Ca2NbO3N [Cmc21], at 300 K | r2SCAN | median MFP of heat-carrying phonons: 45 nm | median velocity of the phonons responsible for heat conduction: 3.5 km/s | τ_median of heat-conducting phonons: 12 ps
cubic AlCCe3 [Pm-3m] | r2SCAN | scattering efficiency of the strongest Raman line: 0 ×10⁻⁹ per cm per sr | total Raman scattering efficiency: 0 ×10⁻⁹ per cm per sr
La3Pd2CuIn3 [P-62m] | r2SCAN | resistivity ρ at 300 K: 50.0 μΩ-cm
rhombohedral Ba3NaO6Ru [R-3c], T/K = 600 | r2SCAN | lattice thermal conductivity: 2.1 W m-1 K-1 | κL (isotopically pure): 2.1 W m-1 K-1 | phonon thermal conductivity for a grain size of 100 nm: 1.7 W m-1 K-1 | phononic thermal diffusivity: 0.87 mm²/s | CV: 2.47 MJ/(m³ K) | heat-capacity-weighted phonon–phonon linewidth in per cent of frequency: 4.9